{"compound": "ZrTiS3Se", "space_group": "P3m1", "system": "-1% uniaxial strain along [11-20]", "method": "rev-vdW-DF2", "density of states within about 0.2 eV of the Fermi level [states/eV per atom]": 0.200, "energy relative to the unstrained cell [meV/atom]": 0.892, "uniaxial stress, positive in tension [GPa]": -1.180}
{"compound": "SbNbAs2Cl2", "space_group": "P-6m2, No. 187", "method": "PBE+D3(BJ)", "density of states within about 0.2 eV of the Fermi level [states/eV per atom]": 0.525}